At the r2SCAN level, Au$_2$Ga$_2$Se$_3$S (space group C2) shows a rms displacement along one axis at 298 K (Au) of 0.152 Å, a rms displacement along one axis at 298 K (Ga) of 0.116 Å, a rms displacement along one axis at 298 K (Se) of 0.115 Å and a rms displacement along one axis at 298 K (S) of 0.123 Å. According to r2SCAN, HfBiCa2O6 (space group R3) has a rms displacement along one axis at 298 K (Ca) of 0.081 Å, a rms displacement along one axis at 298 K (Bi) of 0.065 Å, a rms displacement along one axis at 298 K (Hf) of 0.062 Å and a rms displacement along one axis at 298 K (O) of 0.088 Å. According to r2SCAN, Mn2CoSb (space group Imm2) has a rms displacement along one axis at 298 K (Mn) of 0.093 Å, a rms displacement along one axis at 298 K (Co) of 0.125 Å and a rms displacement along one axis at 298 K (Sb) of 0.087 Å. According to r2SCAN+rVV10, SbAs$_2$P (space group Pm) has a rms displacement along one axis at 298 K (Sb) of 0.115 Å, a rms displacement along one axis at 298 K (As) of 0.119 Å and a rms displacement along one axis at 298 K (P) of 0.116 Å. At the r2SCAN level, PbB$_5$O$_7$F$_3$ (space group Cmc2$_1$) shows a rms displacement along one axis at 298 K (Pb) of 0.100 Å, a rms displacement along one axis at 298 K (B) of 0.095 Å, a rms displacement along one axis at 298 K (O) of 0.109 Å and a rms displacement along one axis at 298 K (F) of 0.140 Å. According to r2SCAN, calcium molybdenum oxide (Ca$_2$MoO$_5$) (space group C2) has a rms displacement along one axis at 298 K (Ca) of 0.088 Å, a rms displacement along one axis at 298 K (Mo) of 0.079 Å and a rms displacement along one axis at 298 K (O) of 0.104 Å. At the r2SCAN level, BaAg$_2$GeS$_4$ (space group I222) shows a rms displacement along one axis at 298 K (Ag) of 0.168 Å, a rms displacement along one axis at 298 K (Ba) of 0.116 Å, a rms displacement along one axis at 298 K (Ge) of 0.098 Å and a rms displacement along one axis at 298 K (S) of 0.113 Å. At the r2SCAN+U level, ZnMn$_2$GeO$_6$ (space group R3) shows a rms displacement along one axis at 298 K (Zn) of 0.083 Å, a rms displacement along one axis at 298 K (Mn) of 0.065 Å, a rms displacement along one axis at 298 K (Ge) of 0.060 Å and a rms displacement along one axis at 298 K (O) of 0.074 Å. According to r2SCAN, SrTaAsO$_6$ (space group P312) has a rms displacement along one axis at 298 K (Sr) of 0.091 Å, a rms displacement along one axis at 298 K (Ta) of 0.077 Å, a rms displacement along one axis at 298 K (As) of 0.068 Å and a rms displacement along one axis at 298 K (O) of 0.087 Å. According to r2SCAN, AgSc(SeO4)2 (space group C2/m) has a rms displacement along one axis at 298 K (Ag) of 0.179 Å, a rms displacement along one axis at 298 K (Sc) of 0.101 Å, a rms displacement along one axis at 298 K (Se) of 0.101 Å and a rms displacement along one axis at 298 K (O) of 0.139 Å. According to r2SCAN+U, titanium vanadium oxide (TiVO$_4$) (space group Pmn2$_1$) has a rms displacement along one axis at 298 K (Ti) of 0.064 Å, a rms displacement along one axis at 298 K (V) of 0.061 Å and a rms displacement along one axis at 298 K (O) of 0.080 Å. At the r2SCAN level, SrAsO3 (space group P1) shows a rms displacement along one axis at 298 K (Sr) of 0.112 Å, a rms displacement along one axis at 298 K (As) of 0.103 Å and a rms displacement along one axis at 298 K (O) of 0.135 Å. At the r2SCAN level, BaAl$_2$SiS$_6$ (space group P1) shows a rms displacement along one axis at 298 K (Ba) of 0.144 Å, a rms displacement along one axis at 298 K (Al) of 0.098 Å, a rms displacement along one axis at 298 K (Si) of 0.093 Å and a rms displacement along one axis at 298 K (S) of 0.106 Å. At the r2SCAN+U level, nickel iron palladium oxide (Ni$_2$FePdO$_6$) (space group R3) shows a rms displacement along one axis at 298 K (Ni) of 0.061 Å, a rms displacement along one axis at 298 K (Fe) of 0.067 Å, a rms displacement along one axis at 298 K (Pd) of 0.054 Å and a rms displacement along one axis at 298 K (O) of 0.072 Å. At the r2SCAN level, LaAuO3 (space group P21/m) shows a rms displacement along one axis at 298 K (La) of 0.075 Å, a rms displacement along one axis at 298 K (Au) of 0.072 Å and a rms displacement along one axis at 298 K (O) of 0.089 Å. According to r2SCAN+rVV10, potassium magnesium tin telluride (K$_2$MgSnTe$_4$) (space group I$\bar{4}$2m) has a rms displacement along one axis at 298 K (K) of 0.158 Å, a rms displacement along one axis at 298 K (Mg) of 0.141 Å, a rms displacement along one axis at 298 K (Sn) of 0.119 Å and a rms displacement along one axis at 298 K (Te) of 0.127 Å. According to r2SCAN, barium nitridoborate (space group P2$_1$2$_1$2$_1$) has a rms displacement along one axis at 298 K (Ba) of 0.103 Å, a rms displacement along one axis at 298 K (B) of 0.100 Å and a rms displacement along one axis at 298 K (N) of 0.123 Å. According to r2SCAN, zinc(II) oxide (space group P3m1) has a rms displacement along one axis at 298 K (Zn) of 0.087 Å and a rms displacement along one axis at 298 K (O) of 0.084 Å. At the r2SCAN+rVV10 level, sodium lead actinium selenide (NaPb$_2$AcSe$_4$) (space group I4/mmm) shows a rms displacement along one axis at 298 K (Na) of 0.148 Å, a rms displacement along one axis at 298 K (Pb) of 0.125 Å, a rms displacement along one axis at 298 K (Ac) of 0.097 Å and a rms displacement along one axis at 298 K (Se) of 0.112 Å. At the r2SCAN+rVV10 level, Zn2Sn2Sb3P (space group C2) shows a rms displacement along one axis at 298 K (Zn) of 0.119 Å, a rms displacement along one axis at 298 K (Sn) of 0.104 Å, a rms displacement along one axis at 298 K (Sb) of 0.104 Å and a rms displacement along one axis at 298 K (P) of 0.101 Å. At the r2SCAN level, potassium metaarsenate (space group P2$_1$2$_1$2$_1$) shows a rms displacement along one axis at 298 K (K) of 0.158 Å, a rms displacement along one axis at 298 K (As) of 0.118 Å and a rms displacement along one axis at 298 K (O) of 0.171 Å. According to r2SCAN+rVV10, MgGa$_2$TeSe$_3$ (space group P1) has a rms displacement along one axis at 298 K (Mg) of 0.124 Å, a rms displacement along one axis at 298 K (Ga) of 0.111 Å, a rms displacement along one axis at 298 K (Te) of 0.110 Å and a rms displacement along one axis at 298 K (Se) of 0.111 Å. According to r2SCAN+rVV10, SnGeTe$_2$ (space group Pm) has a rms displacement along one axis at 298 K (Sn) of 0.119 Å, a rms displacement along one axis at 298 K (Ge) of 0.133 Å and a rms displacement along one axis at 298 K (Te) of 0.115 Å. At the r2SCAN+rVV10 level, ZnSnAs2 (space group P-4m2) shows a rms displacement along one axis at 298 K (Zn) of 0.117 Å, a rms displacement along one axis at 298 K (Sn) of 0.101 Å and a rms displacement along one axis at 298 K (As) of 0.101 Å. At the r2SCAN level, Zn$_2$TeS (space group Cm) shows a rms displacement along one axis at 298 K (Zn) of 0.114 Å, a rms displacement along one axis at 298 K (Te) of 0.099 Å and a rms displacement along one axis at 298 K (S) of 0.096 Å. According to r2SCAN+rVV10, Ga$_3$AsTeSe$_2$ (space group Cm) has a rms displacement along one axis at 298 K (Ga) of 0.105 Å, a rms displacement along one axis at 298 K (As) of 0.094 Å, a rms displacement along one axis at 298 K (Te) of 0.103 Å and a rms displacement along one axis at 298 K (Se) of 0.112 Å. At the r2SCAN+rVV10 level, Cu$_2$CdGeTeSe$_3$ (space group Cm) shows a rms displacement along one axis at 298 K (Cu) of 0.138 Å, a rms displacement along one axis at 298 K (Cd) of 0.134 Å, a rms displacement along one axis at 298 K (Ge) of 0.098 Å, a rms displacement along one axis at 298 K (Te) of 0.108 Å and a rms displacement along one axis at 298 K (Se) of 0.108 Å. According to r2SCAN+rVV10, magnesium cadmium selenide (MgCd$_4$Se$_5$) (space group R3m) has a rms displacement along one axis at 298 K (Mg) of 0.133 Å, a rms displacement along one axis at 298 K (Cd) of 0.153 Å and a rms displacement along one axis at 298 K (Se) of 0.133 Å.